We ran r2SCAN+rVV10 on the etch step (*Si)2(*SiI)SiI + F2(g) → (*Si)2SiIF + *SiIF (F2 breaking the Si-Si dimer bond) on I-terminated Si(100)-(2×1) (one I per dimer atom) (1.18 nm² surface cell) (remark: a ligand bridges two atoms, which the equation doesn't show; includes the strain of a crowded layer) and found that its minimum of the two new Si-F bond lengths in the product is 1.62 Å and its longer new Si-F bond, product-state length is 1.72 Å.
We ran DFT-HSE06 on an iron atom occupying a lanthanum lattice site in A-La2O3 (charge +2, spin 7/2, about Cs symmetry, nucleus: Fe with 4 O at 1.91 Å, part of the defect and with the most spin) (remark: transition-metal guests' couplings missed their lab check; the orbital term is left out, and may be large) and found that its isotropic ⁵⁷Fe hyperfine coupling constant A_iso is -12.8 MHz and its ⁵⁷Fe dipolar hyperfine parameter A_dip (A∥ = A_iso + 2A_dip) is -0.02 MHz.
When an ordered monolayer of the thiol C7H8S (R-SH → RS* + ½ H2, R = benzyl) on bare (100)-oriented copper surface (surface density 4.51 molecules per nm², 2 in each cell) is calculated with BEEF-vdW on rev-vdW-DF2 geometries (remark: this kind of calculation missed its lab check; without the metal adatoms that real thiolates bind; such changes were mostly too negative), the ΔΦ is -1.19 eV.
When Mg on Si's site next to Si on N's site in β-Si3N4 (P63/m) (on the N site with 3 Si neighbours at a mean 1.73 Å, net spin 1 μB at charge 0 and 0 μB at charge -1, in a metastable form at charge 0) is calculated with HISS (remark: it has rearranged away from the named sites), the offset ΔQ of the potential energy curve minima for charge states 0 and -1 is 2.79 amu^½ Å and the ΔR_max between charge states 0 and -1 is 0.46 Å.
We ran DFT-r2SCAN on Ti on Al's site in ScAl (Pm-3m) (rich limits set by the pure elements or spontaneous vacancies, ignoring other compounds) (remark: not checked against measurements) and found that its dissolution energy of Ti from bulk Ti (Sc-rich) is -0.73 eV and its dissolution energy of Ti from bulk Ti (Al-rich) is 0.25 eV.
We ran r2SCAN+rVV10 on monoclinic P21/c ZrO2 with 18.8% cation-site Tb doping and 4.69% of O sites vacant for charge compensation (cell and ions relaxed to zero stress, single Zr26Tb6O61 SQS cell) (remark: not checked against measurements) and found that its smallest pseudocubic lattice constant is 5.211 Å, its intermediate pseudocubic lattice parameter is 5.243 Å and its long-axis lattice parameter of the pseudocubic cell is 5.347 Å.
When C on N's site next to Ca on Al's site in wurtzite AlN (P63mc) (charge 0, atom: Al with 3 N at 1.86 to 1.88 Å and 1 C at 1.94 Å, 1.9 Å from the defect) is calculated with DFT-r2SCAN, the QTAIM atomic charge of Al in the ground state is 2.37 e and the Δq_Bader(Al) relative to the pristine bulk is -0.03 e.
When a C atom (bonded to H, 2 C and Hf; one of 5 alike) of intact adsorbed HfCp(NMe2)3 on surface-fluorinated monoclinic HfO2(001) bearing 7.6 bridging fluorine atoms per square nanometer (surface coverage 0.95 nm⁻²) is calculated with HSE06 ΔSCF on r2SCAN+rVV10 geometries (remark: its lab check passed, but had no case like this; one of several forms of this termination; the surface is metastable, as it has a lower form), the C 1s core-level binding energy (CLBE, from the surface's pre-adsorption vacuum level, aligned to one measured peak) is 290.19 eV.
We ran PBE0-D3(BJ)//ωB97X-D3(BJ) on the pre-reactive complex for gas-phase ligand exchange between SnH3Cl and AlH3 to form SnH4 and AlH2Cl (spin singlet) (remark: not checked against measurements) and found that its enthalpy relative to the separated reactants at 298 K is -53.7 kJ mol⁻¹.
We ran r2SCAN+rVV10//rev-vdW-DF2 on the reaction N2H4* → NH2NH* + H* on Ru(10-15) precovered with 8.9 O per nm² (1.35 nm² cell) (remark: the same calculation in rev-vdW-DF2 missed its lab check on clean surfaces' barriers; the layer rearranges into a higher form than its reference, and a lower one may exist; the search may have missed a lower arrangement of the layer; any barrier to entering the layer is left out) and found that its E_TS − E(gas-phase reactant) is -0.96 eV.
When an O atom (bonded to 2 In and 2 Ga; 2.44 Å from the defect) at an O vacancy holding two H (charge 0; as two H on metals; the missing O was bonded to 3 In and 1 Ga; nearest metals In at 2.1 Å, Ga at 2.2 Å, In at 2.3 Å, In at 2.4 Å and In at 3.3 Å) in amorphous indium-gallium oxide (3:1 In:Ga) is calculated with DFT-r2SCAN (remark: not checked against measurements; a learned potential made the glass; with the core hole its sign may differ), the O 1s binding energy shift in the initial-state approximation, relative to the O mean in the pristine film is -0.01 eV and the defect-induced initial-state shift in the O 1s binding energy of the same atom is 0.07 eV.
We ran r2SCAN on HSE06 geometries on Sn on Ga's site next to Zn on Ga's site in InGaZnO4 (P2/m) (Ga and Zn ordered in rows, charge +1, spin 1/2, about C1 symmetry, nucleus: Zn with 4 O at 1.95 to 2.11 Å, part of the defect, 2.11 Å from the atom with the most spin) (remark: the isotropic part lacks core polarization) and found that its ⁶⁷Zn isotropic hyperfine interaction A_iso is -10.6 MHz and its ⁶⁷Zn anisotropic hyperfine constant b (A∥ = a + 2b) is -0.70 MHz.
When a C atom (bonded to H and 2 C; one of 3 alike) of intact adsorbed pyridine on bare β-Ga2O3(010) (coverage 0.73 per nm²) is calculated with PBEsol ΔSCF on r2SCAN+rVV10 geometries (remark: not checked against measurements; the surface is metastable, as it has a lower form), the C 1s XPS binding-energy shift relative to C bonded to H and 2 C in pyridine vapour, averaged over 3 such atoms is 0.63 eV.
When the gas-phase addition Mo((CH3)3CN)2Cl2 + NH3 → Mo((CH3)3CNH)((CH3)3CN)(NH2)Cl2 is calculated with transition-state theory with Eckart tunneling on PBE0-D3(BJ)//ωB97X-D3(BJ) (remark: not checked against measurements; may be far slower at low pressure), the log10 rate constant (cm3 molecule-1 s-1, 100 °C, high-P limit) is -24.5, the log10 rate constant (cm3 molecule-1 s-1, 200 °C, high-P limit) is -22.5, the log10 rate constant (cm3 molecule-1 s-1, 300 °C, high-P limit) is -21.0 and the log10 rate constant (cm3 molecule-1 s-1, 400 °C, high-P limit) is -19.9.
We ran HISS on interstitial molybdenum in alpha-Al2O3 (net magnetization 1 μB (q = +5), 2 μB (q = +4)) (remark: the same atoms are lower as another defect; an unsure charge correction) and found that its offset ΔQ of the potential energy curve minima for charge states +5 and +4 is 1.02 amu^½ Å and its ΔR_max between charge states +5 and +4 is 0.09 Å.
When a single Ta adatom on the V(110) surface is calculated with RPBE (remark: the same calculation in r2SCAN+rVV10 missed its lab check on barriers; the program warned about an electronic state; the slab's magnetism may be an artefact), the surface migration energy by the hopping mechanism, easiest direction is 0.214 eV.
When the reaction As-As + HCl → As-Cl + H-As of one molecule with one As-As bond in amorphous phase of As2Se3 (d(As–As) = 2.55 Å, site selected for a low-lying TS, attacked As (2 Se + 1 As), leaving As (1 Se + 2 As, at 85° and 101° to the bond)) is calculated with PBE0-D3(BJ) on r2SCAN+rVV10 geometries (remark: a learned potential made the glass), the calculated band gap E_g at Γ of the pristine host (no molecule present) is 2.72 eV, the calculated zone-centre energy gap of the cell before the neighbouring molecule reacts is 2.63 eV and the calculated product-state energy gap of the cell at the Gamma point is 2.72 eV.
When a free-standing (110) film of 10 cation layers cut from zinc blende (F-43m) ZnO (indexed on a 4.5 × 4.5 × 4.5 Å cell, 2×2 cell, with 3 HF taken up on each face per 58 Å² cell) is calculated with r2SCAN+rVV10 (remark: not checked against measurements), the vertical distance from cation layer 1 to cation layer 2, counted from the surface and averaged over the upper and lower faces is 1.753 Å, the vertical distance from cation layer 2 to cation layer 3, counted from the surface and averaged over the upper and lower faces is 1.552 Å, the vertical distance from cation layer 3 to cation layer 4, counted from the surface and averaged over the upper and lower faces is 1.629 Å, the vertical distance from cation layer 4 to cation layer 5, counted from the surface and averaged over the upper and lower faces is 1.593 Å and the vertical distance from cation layer 5 to cation layer 6, counted from the surface and averaged over the upper and lower faces is 1.618 Å.
When the reaction Al(N(CH3)2)2(acac)* → Al(N(CH3)2)2* + acac* on Al-terminated Ni2Al3(10-11) (acac: acetylacetonate) is calculated with rev-vdW-DF2 (remark: the saddle has no imaginary mode on a rigid slab), the Al-O bond length in the transition state (breaking bond) is 2.19 Å, the q_Bader(ads) at the TS is -2.85 e and the ZPE correction to the forward barrier is -0.06 eV.
When a Si atom (bonded to 2 Si at 2.31 to 2.35 Å and 1 Ge at 2.40 Å; 2.4 Å from the defect's centre; 1.7 Å into the Si0.75Ge0.25 from the Si0.75Ge0.25/SiO2 interface at the channel's upper face) at a Si vacancy with added 3 H (charge -1; 3.2 Å into the Si0.75Ge0.25 from the Si0.75Ge0.25/SiO2 interface at the channel's upper face) in a stack of HfO2/SiO2/Si0.75Ge0.25(001) (channel strained to Si) is calculated with PBEsol ΔSCF on HSE06 geometries (remark: atoms' shifts narrowly missed their lab check; one small model of the interface; the alloy is an ordered stand-in; the frozen core made Si's shifts 12% too large in test molecules), the Si 2p BE shift vs. the same atom without the defect is -1.15 eV, the Si 2p binding-energy shift excluding final-state screening, vs. the same atom with no defect is -1.12 eV and the Si 2p ΔBE, final-state part (with defect minus without, same atom) is -0.03 eV.
When solute Cr atoms in hexagonal TaN (P-6m2) (chemical-potential range limited by precipitation of the pure elements or by vacancies forming spontaneously, without other compounds as competing phases) is calculated with PBEsol on r2SCAN geometries (remark: not checked against measurements), the activation energy for interstitial diffusion at equilibrium under Ta-rich conditions, referenced to the most stable site is 9.83 eV and the activation energy for interstitial diffusion at equilibrium under N-rich conditions, referenced to the most stable site is 12.49 eV.
When Ru(CO) adsorbed on Al-terminated RuAl(100) precovered with 16.7 O per nm² (surface cell area 1.07 nm²) is calculated with rev-vdW-DF2 (remark: the surface itself rearranges; the layer rearranges into a lower form than its reference; the layer has a lower arrangement that the search missed), the q_ads (Bader) is -0.25 e, the work-function difference between the surface with and without the adsorbate is -0.12 eV and the top harmonic vibrational frequency of the adsorbed species is 1944 1/cm.
When Tc on C's site in C (Fd-3m) (charge +1, spin 1, about Td symmetry, nucleus: C with 4 C at 1.51 to 1.56 Å, 2.58 Å from the atom with the most spin, mean of 12 alike) is calculated with DFT-HSE06, the carbon-13 contact hyperfine coupling is 16.5 MHz, the dipolar part of the ¹³C hyperfine interaction, (A∥ − A_iso)/2 is 2.00 MHz, the site spin magnetisation (Voronoi-cell integration) is 0.025 electrons, the N_s↑ − N_s↓ in the atom's PAW sphere is 0.005 electrons and the net p-electron spin within the atom's projector augmented-wave sphere is 0.015 electrons.
We ran r2SCAN+rVV10//rev-vdW-DF2 on the reaction Ir(CH2CHCH2)3* → Ir(CH2CHCH2)2* + CH2CHCH2* on Ir(111) precovered with 3.1 CH2CHCH2 per nm² (1.61 nm² cell) (remark: the same calculation in rev-vdW-DF2 missed its lab check on clean surfaces' barriers; the clean surface's value is doubtful; it binds differently on the clean surface) and found that its transition-state energy relative to that on the clean surface, both referenced to the gas phase is 1.05 eV.
We ran DFT (LDA) on layered hexagonal ZnO co-doped with 16.7 cat% Na and 16.7 cat% In, held flat (cell and ions relaxed to zero stress, single Zn32Na8In8O48 SQS cell) (remark: not checked against measurements) and found that its energy referenced to the wurtzite polymorph is 35.2 meV per formula unit.
When the Cl-for-O substitution in amorphous In-Ga oxide with 1 In to every 1 Ga is calculated with HISS (remark: a learned potential made the glass; not checked against measurements; the sites that gave a value needn't be typical), the standard deviation over sites of the Fermi level, counted upwards from the conduction band minimum, at which the ion takes two electrons and parts into a neutral O vacancy and a distant ion (charge +1) is 0.44 eV.
When interstitial Cl in non-crystalline Ga-Zn oxide of metal ratio Ga:Zn = 2:1 (at a site where it rests at charge -1 as a chloride ion, with Cl bonded to Ga at 2.21 Å, Fermi level at the conduction band minimum, against ½Cl2) is calculated with DFT-r2SCAN (remark: a learned potential made the glass; not checked against measurements; one site in one model), the charged-state formation energy (q = -1) is -1.84 eV.
When a chlorine atom occupying a carbon lattice site next to an arsenic atom occupying a silicon lattice site in 4H-SiC (4H, charge state +1, spin 1/2, hh configuration on C and Si sites, near-Cs symmetry) is calculated with PBEsol on HSE06 geometries, the integrated spin density summed over all As sites is 0.00 electrons, the integrated spin density summed over all C sites is 0.28 electrons, the integrated spin density summed over all Cl sites is 0.02 electrons and the integrated spin density summed over all Si sites is 0.69 electrons.
When a lanthanum atom occupying a zirconium lattice site next to a hafnium atom occupying a zirconium lattice site in m-ZrO2 (charge 0, spin 1/2, about C1 symmetry, nucleus: Zr with 7 O at 2.01 to 2.35 Å, 2.12 Å from the atom with the most spin) is calculated with PBEsol on HSE06 geometries (remark: a lower, rearranged state exists; the isotropic part lacks core polarization), the axial hyperfine parameter b of ⁹¹Zr (defined by A∥ = a + 2b) is -1.22 MHz.
When interstitial H in amorphous In-Ga-Zn oxide (In:Ga:Zn = 4:1:1) (174-atom sample no. 3) is calculated with HSE06 (relaxed in HSE06) + transition-state theory with r2SCAN prefactors (remark: a learned potential made the glass; the activation energy is too high, to judge by measurements), the log10 D (cm²/s) at 100 °C, q = +1 is -17.4, the log10 D (cm²/s) at 200 °C, q = +1 is -14.2, the log10 D (cm²/s) at 300 °C, q = +1 is -12.1 and the log10 D (cm²/s) at 400 °C, q = +1 is -10.6.
When an O atom (bonded to 3 In and 1 Zn; 2.61 Å from the defect) at an O vacancy with one H 2.5 Å away (charge -1; as H on metal; the missing O was bonded to 2 In and 2 Zn; the metals nearest to the vacant site are In at 1.6 Å, In at 1.9 Å, In at 2.5 Å, Zn at 2.5 Å and Zn at 2.8 Å) in amorphous mixed oxide of indium, gallium and zinc in the atomic proportions 5:1:6 is calculated with LAK on r2SCAN geometries (remark: such values missed their lab check; a learned potential made the glass; it may ionize in a larger cell; metals trap two of the electrons, and in HSE06 such forms are almost never as stable as charge +1; includes a lasting rearrangement of the glass), the ¹⁷O C_Q is 2.63 MHz.
When the metal atom (of those within 4 Å) whose 1s level changes most at interstitial H (charge +1) in amorphous mixed oxide of indium, gallium and zinc in the atomic proportions 2:3:1 is calculated with r2SCAN ΔSCF (remark: not checked against measurements; a learned potential made the glass; some sites include a lasting rearrangement of the glass), the 1σ scatter in ΔE_B(Ga 2p) over 20 sites where the atom is Ga is 0.24 eV.